Calculated properties

At the r²SCAN level, LiGeTa₂O₆ [R3m, #160] shows a magnetic moment of 0.00 μ_B/atom.
According to RPBE, the (0001) surface plane of Co₁₈Ni₁₄IrCu₁₁ [R3̄m, #166] has an adsorption energy of CO calculated with the RPBE functional of -2.09 eV.
According to r2SCAN+U, Co₂Ge₃TaO₁₂ [Cmm2, #35] has a formation enthalpy of -1.84 eV atom⁻¹.
At the r²SCAN level, the (100) surface plane of Mg₆Zn₅Ga₂Sb₂O₁₈F₂ [I4̄, #82] shows a surface formation energy of 1.29 J m⁻².
At the HSE06 level, CsGd₂AlTa₂O₁₀ [P2₁/c, #14] shows a computed band gap of 4.91 eV.
According to r²SCAN, Pa₃Si₅Se₂ [I4/mmm, #139] has a bulk modulus B of 111 GPa.
According to r²SCAN, Cd(OH)Cl [P-3m1] has a magnetic moment of 0.00 μ_B/atom.
At the r2SCAN+U level, LiMnP3O9 [P212121] shows a shear modulus of elasticity of 39 GPa and a tensile modulus of 100 GPa.